| crystal | symmetry | theory | result |
|---|---|---|---|
| tetragonal CaPdAlGe₂ | No. 119 | DFT-r2SCAN | abs. cross section per particle volume (small sphere in water, 400–700 nm) 12 μm²/μm³; abs. cross section per particle volume (small sphere in water, 700–1350 nm) 7.5 μm²/μm³ |
| MgNi2O4 | P-1 | r²SCAN+U | average volume per atom 9.8 Å³/atom |
| ErAuIn | P-62m | DFT-r2SCAN | shear modulus 42.2 GPa; E-modulus 111 GPa; Poisson's coefficient ν 0.31; calculated density 12 g cm⁻³; bulk modulus 95.6 GPa; universal anisotropic index 2.3 |
| orthorhombic K₄RaH₆ | No. 63 | DFT-HSE06 | calculated band-gap energy 3.82 eV |